Simulation summary

## Ti8Co16Ga3Ge4C2 (space group I4/mmm)
DFT-r2SCAN results
density: 7.88 g/cm³
energy above competing phases: 94 meV/atom
cohesive energy: 5.02 eV/atom
states at Fermi level: 0.26 per eV per atom